First-principles data

Sc4Au3In (R-3m), (11-20) surface, 7.2 Å film; r2SCAN+SOC (remark: doubtful: it includes the strain energy of another functional's geometry); surface formation energy 1.15 J m⁻²
L12 CoPt3, vanadium at the cobalt position, 1-in-8 replacement; r2SCAN; density of states within about 0.4 eV of the Fermi energy 0.796 states/eV per atom; spin polarisation of the electronic states near the Fermi level -10.70 %; net spin magnetization integrated over the cell 21.43 μB; maximum local spin moment 2.297 μB
MgGeSbAs (I212121); HSE06; average nearest-neighbor distance around Sb (CN = 4) 2.703 Å
AsIn3Sb2 (No. 8), neutral indium on the arsenic site (In_As) (5-fold site), supercell of 24 atoms; PBEsol; mean outward relaxation of the nearest neighbours around the defect 0.143 Å; max. displacement of host atoms 0.437 Å
Ni2PtSi4(11-20) slab (No. 166), 3.7 Å thin film; PET-OMat-S (machine-learned potential); surface formation energy 1.32 J m⁻²
Al3As5In2(010) slab (No. 8), 4.1 Å thin film; r2SCAN+rVV10; conduction band minimum below the vacuum level 3.59 eV
Fe7Ir (No. 123), manganese at the iridium position (Mn_Ir), 1-in-4 replacement; PBEsol; density of states within about 0.4 eV of the Fermi energy 0.946 states/eV per atom; spin polarisation of the electronic states near the Fermi level 25.45 %; net spin magnetization integrated over the cell 67.81 μB; maximum local spin moment 2.405 μB
S5Te3V2W2 (No. 156), neutral interstitial copper atom (Cu_i), supercell of 36 atoms; r2SCAN+rVV10; density of states within about 0.4 eV of the Fermi energy 0.317 states/eV per atom; spin polarisation of the electronic states near the Fermi level -4.81 %; net spin magnetization integrated over the cell 5.619 μB; maximum local spin moment 1.312 μB
AsBiHf4P2 (No. 187), yttrium at the hafnium position (Y_Hf) (3-fold site), 1-in-16 replacement; rMS-RPBEl; density of states within about 0.4 eV of the Fermi energy 0.338 states/eV per atom
scandium orthotantalate(100) slab (No. 31), 3.9 Å thin film; PBEsol; computed E_g 4.82 eV
Ag5Sn (C2/m), (010) surface, 8.8 Å film; r2SCAN+SOC; density of states within about 0.2 eV of the Fermi energy 0.239 states/eV per atom
O3-LiMoO2(10-10) slab, 4.8 Å thin film; r2SCAN (remark: doubtful); vacuum work function 3.49 eV
AuBiIn(11-20) slab (No. 186), 6.7 Å thin film; HSE06 (remark: doubtful); density of states within about 0.2 eV of the Fermi energy 0.421 states/eV per atom
Cu7Pd5 (No. 12), platinum at the palladium position (Pt_Pd) (next to 10 Cu and 2 Pd), doped with 10% platinum; HSE06; density of states within about 0.4 eV of the Fermi energy 0.252 states/eV per atom
PdPtSi (No. 62), neutral palladium vacancy (V_Pd), supercell of 24 atoms; PBEsol; density of states within about 0.4 eV of the Fermi energy 0.222 states/eV per atom
AlBeLa3S7 (No. 173), tellurium at the sulfur position (Te_S) (site 1 of 3), 1-in-28 replacement; PBEsol; substitutional energy 1.70 eV
Mg2Ga5 (I4/mmm); r2SCAN; a-axis lattice constant 8.555 Å; lattice parameter c 7.090 Å [observed: a = 8.62, c = 7.11 Å (Ga5Mg2 type)]
Ta2PtAl3 (R-3m), neutral Pt-on-Ta antisite, 24-atom cell; PBEsol; density of states within about 0.4 eV of the Fermi energy 0.445 states/eV per atom
HfZr4TiN6 (Pm), B substituting for N (next to 2 Ti and 4 Zr), 1 in 12; r2SCAN; substitutional energy 2.20 eV
Cd2Dy(11-20) slab (No. 191), 4.9 Å thin film; PBEsol (remark: doubtful); density of states within about 0.2 eV of the Fermi energy 2.677 states/eV per atom
Cl2O2Pb2Zn (No. 12); TASK; electron effective mass 0.50 m0
GeSi3TaW (No. 99), niobium at the tungsten position (Nb_W), 1-in-4 replacement; r2SCAN+SOC; density of states within about 0.4 eV of the Fermi energy 0.234 states/eV per atom
Ba2IrO3 (No. 71); SevenNet-0 (machine-learned potential); V/N 18.2 Å3/atom
Cs2In2As2O (C2/m), (010) surface, 4.3 Å film; PBEsol; computed minimum vertical band gap 0.723 eV